First-principles data

Compound  Theory  Remark  Result
Ge38As12Sb16Te34 glass  r²SCAN with HSE06's shift  a learned potential made the glass; this method failed a lab check: Tauc gap, between like materials  calculated Eg (Tauc) 0.322 eV
52.7Al2O3·47.3BaO glass  r²SCAN with HSE06's shift  a learned potential made the glass  calculated Eg (Tauc) 5.53 eV; refractive index at 633 nm 1.697
Ge19Te36Se45 glass  r²SCAN with HSE06's shift  a learned potential made the glass; this method failed a lab check: Tauc gap, between like materials  calculated Eg (Tauc) 1.04 eV
amorphous hafnium oxynitride (N/(N+O) = 0.3)  r²SCAN with HSE06's shift  a learned potential made the glass  calculated Eg (Tauc) 3.67 eV; refractive index at 633 nm 2.322
amorphous Ga52Ge28Si20 oxide  r²SCAN with HSE06's shift  a learned potential made the glass  calculated Eg (Tauc) 3.98 eV; refractive index at 633 nm 1.727
71ZrO2·18.3Nb2O5·10.7HfO2 glass  r²SCAN with HSE06's shift  a learned potential made the glass  calculated Eg (Tauc) 4.25 eV; refractive index at 633 nm 2.214
Ag15Ge19S66 glass  r²SCAN with HSE06's shift  a learned potential made the glass; this method failed a lab check: Tauc gap, between like materials  calculated Eg (Tauc) 1.93 eV
amorphous Ge50Te36S14  r²SCAN with HSE06's shift  a learned potential made the glass; this method failed a lab check: Tauc gap, between like materials  calculated Eg (Tauc) 0.425 eV
Ge43Si8Te25Se24 glass  r²SCAN with HSE06's shift  a learned potential made the glass; this method failed a lab check: Tauc gap, between like materials  calculated Eg (Tauc) 0.594 eV
As46Se54 glass  r²SCAN with HSE06's shift  a learned potential made the glass; this method failed a lab check: Tauc gap, between like materials  calculated Eg (Tauc) 1.49 eV
Ge47Si23Se30 glass  r²SCAN with HSE06's shift  a learned potential made the glass; this method failed a lab check: Tauc gap, between like materials  calculated Eg (Tauc) 0.933 eV
Si0.94B0.06O0.606N0.909 glass  r²SCAN with HSE06's shift  a learned potential made the glass  calculated Eg (Tauc) 4.81 eV; refractive index at 633 nm 1.822
Ge40Te50Se10 glass  r²SCAN with HSE06's shift  a learned potential made the glass; this method failed a lab check: Tauc gap, between like materials  calculated Eg (Tauc) 0.468 eV
45.1ZrO2·22La2O3·32.9HfO2 glass  r²SCAN with HSE06's shift  a learned potential made the glass  calculated Eg (Tauc) 5.27 eV; refractive index at 633 nm 2.111
61.3La2O3·27.4Ta2O5·11.3HfO2 glass  r²SCAN with HSE06's shift  a learned potential made the glass  calculated Eg (Tauc) 5.09 eV; refractive index at 633 nm 2.066
Sb33Se67 glass  r²SCAN with HSE06's shift  a learned potential made the glass; this method failed a lab check: Tauc gap, between like materials  calculated Eg (Tauc) 1.28 eV
90TiO2·10WO3 glass  r²SCAN with HSE06's shift  a learned potential made the glass  calculated Eg (Tauc) 3.88 eV; refractive index at 633 nm 2.387
75HfO2·19.4Ta2O5·5.6Al2O3 glass  r²SCAN with HSE06's shift  a learned potential made the glass  calculated Eg (Tauc) 4.90 eV; refractive index at 633 nm 2.074
67.5SiO2·11.2B2O3·7.1Al2O3·14.2ZrO2 glass  r²SCAN with HSE06's shift  a learned potential made the glass  calculated Eg (Tauc) 5.88 eV; refractive index at 633 nm 1.565
Ge21Te29Se25S25 glass  r²SCAN with HSE06's shift  a learned potential made the glass; this method failed a lab check: Tauc gap, between like materials  calculated Eg (Tauc) 1.26 eV
93.6SiO2·6.4B2O3 glass  r²SCAN with HSE06's shift  a learned potential made the glass  calculated Eg (Tauc) 8.32 eV; refractive index at 633 nm 1.445
Si0.79Al0.21O0.583N0.875 glass  r²SCAN with HSE06's shift  a learned potential made the glass  calculated Eg (Tauc) 5.12 eV; refractive index at 633 nm 1.848
Si0.75Al0.25O1.364N0.341 glass  r²SCAN with HSE06's shift  a learned potential made the glass  calculated Eg (Tauc) 6.06 eV; refractive index at 633 nm 1.577
Sn15As20Sb35Se30 glass  r²SCAN with HSE06's shift  a learned potential made the glass; this method failed a lab check: Tauc gap, between like materials  calculated Eg (Tauc) 0.379 eV
amorphous Sb55Si15Te23S7  r²SCAN with HSE06's shift  a learned potential made the glass; this method failed a lab check: Tauc gap, between like materials  calculated Eg (Tauc) 0.303 eV
Ge16Te60Se24 glass  r²SCAN with HSE06's shift  a learned potential made the glass; this method failed a lab check: Tauc gap, between like materials  calculated Eg (Tauc) 0.874 eV
amorphous Zn48Ge26W20In6 oxide  r²SCAN with HSE06's shift  a learned potential made the glass  calculated Eg (Tauc) 3.98 eV; refractive index at 633 nm 1.901
(TiO2)0.91(SiO2)0.09 glass  r²SCAN with HSE06's shift  a learned potential made the glass  calculated Eg (Tauc) 4.03 eV; refractive index at 633 nm 2.364
96.4SiO2·3.6B2O3 glass  r²SCAN with HSE06's shift  a learned potential made the glass  calculated Eg (Tauc) 8.23 eV; refractive index at 633 nm 1.457
amorphous Ta75Ti25 oxide  r²SCAN with HSE06's shift  a learned potential made the glass  calculated Eg (Tauc) 4.36 eV; refractive index at 633 nm 2.172
amorphous Si50K30P14Ge6 oxide  r²SCAN with HSE06's shift  a learned potential made the glass  calculated Eg (Tauc) 5.76 eV; refractive index at 633 nm 1.475
51ZrO2·29PbO·20TiO2 glass  r²SCAN with HSE06's shift  a learned potential made the glass  calculated Eg (Tauc) 3.89 eV; refractive index at 633 nm 2.248